Computed values

HSE03 run on CsCl-type AuSc, Y replacing Sc, 1-in-16 replacement finished: D(E) averaged from about 0.4 eV below to about 0.4 eV above EF = 0.552 states/eV per atom
r²SCAN run on SnGaNi in #216, Ge replacing Ga, 1-in-8 replacement finished: D(E) averaged from about 0.4 eV below to about 0.4 eV above EF = 0.337 states/eV per atom